DFT results

When the conversion of [TiO(C₆H₄O₂)(OH)₂]²⁻ and C₆H₆O₂ to [Ti(C₆H₄O₂)₂(OH)₂]²⁻ and H₂O in the aqueous phase (ligand, in any protonation state: catecholate) is calculated with PBE0-D3(BJ)/SMD//B3LYP-D4 with 12 explicit outer waters (remark: not checked against measurements, and ωB97M-V/SMD's mean absolute error on binding constants is 2.5 log units), the logarithm of the equilibrium constant (log_10 K) at 25 °C is 10.6.
When a Cl atom (bonded to B; Cl-B 1.80 Å) of intact adsorbed BCl3 on clean GaAs(110) surface (coverage 0.74 per nm²) is calculated with PBEsol ΔSCF on r2SCAN+rVV10 geometries (remark: not checked against measurements), the Cl 2p3/2 binding energy shift relative to Cl bonded to B in gas-phase BCl₃ is -2.74 eV.
We ran r2SCAN on r2SCAN+rVV10 geometries on intact adsorbed iPrOH on bare Ta(110) (coverage 0.81 per nm²) (remark: at best metastable, as a reacted form is lower) and found that its electron work function (EWF) with adsorbate is 3.91 eV.
When rock salt Al0.67Sc0.33N with As on 8.33% of the anion sites (stress-free, one quasi-random Al32Sc16N44As4 cell) is calculated with r2SCAN+rVV10, the effective CN of Al is 4.8, the mean bond length of aluminum atoms is 2.026 Å, the effective CN of Sc is 5.5, the mean bond length of scandium atoms is 2.210 Å, the effective CN of As is 5.7 and the mean bond length of arsenic atoms is 2.473 Å.
When Pt(CH3)3Cp adsorbed on Si-terminated PtSi(011) (axes b < a < c) precovered with 3.8 CH3 per nm² (1.58 nm² cell) is calculated with rev-vdW-DF2 (remark: this method missed its lab check on clean surfaces), the formation energy (against Pt(CH3)3Cp(g)) is -1.57 eV.
When a surface Si atom (bonded to H and 3 Si; 2.0 Å below the adsorbate-free surface's top heavy atom) beside intact adsorbed RuO4 on H/Si(110) (1 ML, one H on each top Si) (coverage 0.80 per nm²) is calculated with r2SCAN ΔSCF on r2SCAN+rVV10 geometries (remark: its lab check passed, but had no case like this; at best metastable, as a reacted form is lower; a bond of the surface opens), the Si 2p3/2 core-level binding energy (CLBE, from the surface's pre-adsorption vacuum level, aligned to one measured peak) is 104.17 eV, the Si 2p3/2 chemical shift referenced to the substrate's own Si 2p3/2 line is 0.29 eV, the initial-state contribution to the substrate-referenced silicon 2p3/2 binding-energy shift is 0.17 eV and the Si 2p3/2 XPS shift due to final-state effects, measured from the substrate's own peak is 0.12 eV.
We ran DD-PBE0 on interstitial oxygen in amorphous indium zinc oxide (In:Zn = 2:1) (at a site where it rests at charge 0 as a peroxide ion, with O bonded to In at 2.26 Å, In at 2.31 Å, In at 2.34 Å, and O bonded to In at 2.22 Å, In at 2.33 Å, Zn at 2.47 Å) (remark: a learned potential made the glass; not checked against measurements, and a related check on crystals missed; a single hole may be bound too weakly; one site in one model; includes a lasting rearrangement of the glass) and found that its (0/−) charge transition level below the CBM is 0.59 eV.
We ran rev-vdW-DF2 on r2SCAN+rVV10 geometries on one H2 molecule in amorphous-phase SnO₂ (at one cell's lowest site, centred 1.91 Å from the nearest atom of the undisturbed glass, closest contact H to O 1.84 Å) (remark: not checked against measurements; a learned potential made the glass; for the intact gas, which may also react with the glass) and found that its binding energy of the dissolved species in the host (free gas as zero, negative if bound) is 0.47 eV.
We ran r2SCAN ΔSCF on r2SCAN+rVV10 geometries on a surface O atom (bonded to H and 2 La; accepting an H bond from O; 0.2 Å above the adsorbate-free surface's top heavy atom) beside intact adsorbed MeOH on hydroxylated hexagonal La₂O₃(0001) surface at a coverage of 10.0 OH nm⁻² (coverage 0.83 per nm²) (remark: its lab check passed, but had no case like this; one of several forms of this termination; the surface is metastable, as it has a lower form; the substrate's O line converged slowly; a bond of the surface opens) and found that its initial-state contribution to the substrate-referenced oxygen 1s binding-energy shift is 1.27 eV.
When Ir(hfac)(CO)2 adsorbed on Ir(211) precovered with 7.7 O per nm² (1.82 nm² cell, hfac: hexafluoroacetylacetonate) is calculated with rev-vdW-DF2 (remark: this method missed its lab check on clean surfaces), the chemisorption or physisorption energy (negative if bound) is -1.40 eV.
We ran ωB97M-V//r2SCAN+rVV10 on the reaction Ga* + F* + HCOOH(g) → Ga(HCOO)* + HF(g) at a top Ga atom (originally bonded to 6 F) on hexacoordinate site on the (011̄2) face of GaF₃ (2.01 nm² cell) (remark: not checked against measurements; a state may be metastable) and found that its reaction energy of ligand uptake is -1.15 eV.
When HNMe2 adsorbed on fluorinated anatase TiO2(001), with 4.7 terminal F per nm² (coverage 0.78 per nm², intact) is calculated with r2SCAN+rVV10 in VASP (remark: not checked against measurements; the real surface's reconstruction is left out), the E_slab+ads − E_slab − E_ads,free is -1.63 eV.
When a C atom (in CHCuO2; bonded to H, 2 O and Cu) of the adsorbed product of the step O-Cu(hfac)* + HCOOH → O-Cu(O2CH)* + Hhfac (earlier: Cu(hfac)2 binds at O-H and loses hfac as Hhfac) on hydroxylated α-cristobalite SiO₂(101) (single silanols, 4.9 OH/nm²) (coverage 0.61 per nm²) is calculated with HSE06 ΔSCF on r2SCAN+rVV10 geometries (remark: not checked against measurements; the product may have lower forms; less sure, as electrons probably drifted into a level that the hole pulls down), the C 1s BE relative to that of C coordinated to H and 2 O in HCOOH vapor is -1.12 eV.
When N on Ge's site next to a vacancy of Ge in diamond-cubic Ge (Fd-3m) (at the measured lattice, charge -2, spin 1/2, about Cs symmetry, nucleus: Ge with 4 Ge at 2.46 to 2.50 Å, 4.44 Å from the atom with the most spin, mean of 2 alike) is calculated with DD-PBE0 on HSE06 geometries (remark: probably depends on the cell's size; sensitive to the k-mesh), the integrated spin magnetization in the atom's Voronoi volume is 0.015 electrons.
We ran PBEsol on r2SCAN geometries on an extra Mo atom in densified amorphous SiO2 (charge +1, mean over cells) (remark: not checked against measurements; the glass is a bond-switching model) and found that its effective migration barrier over 10 Å, measured from the lowest site is 1.25 eV.
We ran PBE0-D3(BJ) on r2SCAN+rVV10 geometries on the reaction Y-O + NH3 → Y-NH2 + H-O of one molecule with one Y-O bond in amorphous-phase Y₂Si₂O₇ (at one 2.37 Å bond picked as typical, with the attacked Y bonded to 7 O, and the leaving O to 1 Si and 2 Y at angles of 87° and 129° to the bond) (remark: barely checked against measurements; a learned potential made the glass; other bonds change too; probably about 0.2 eV too low, to judge by coupled cluster on molecules; the search is unsure in glasses with a metal; the attacked bond doesn't fully break) and found that its TS energy (relative to the isolated molecule and bare glass) is 2.28 eV and its E_TS − E(lowest state of the molecule beside the bond) is 0.63 eV.